* unsupported 6-cation-layer Hf0.5Zr0.5O2 (001) slab cleaved from the monoclinic P21/c phase, Hf and Zr in alternate planes, 2×1 cell, bare, doped with 1 Ca for Hf and 1 O vacancy per 53 Å² cell, dopants in the middle layers: LDA on r2SCAN+rVV10 geometries (remark: not checked against measurements) dopant solution energy per Ca atom, rock-salt CaO consumed and monoclinic HfO2 released 1.018 eV per Ca